Computed values

ωB97M(2) with measured sublimation enthalpies run on reaction Rh(cod)Cp(g) + 1/2 CH3OH(g) → Rh(s) + cod(g) + CpH(g) + 1/2 HCHO(g), cod: 1,5-cyclooctadiene (remark: the same calculation in ωB97M-V missed its lab check) finished: 298 K reaction enthalpy = 1.08 eV
ωB97M(2) with measured sublimation enthalpies run on deposition reaction MoI4 + 2 H2 → Mo + 4 HI (solid Mo, all other species gaseous) (remark: the same calculation in ωB97M-V missed its lab check) finished: 298 K reaction enthalpy = 0.37 eV
ωB97M(2) with measured sublimation enthalpies run on reaction Ru(acac)2(CO)2(g) + 3 O2(g) → Ru(s) + 12 CO(g) + 7 H2(g), acac: acetylacetonate (remark: the same calculation in ωB97M-V missed its lab check) finished: 298 K reaction enthalpy = -1.67 eV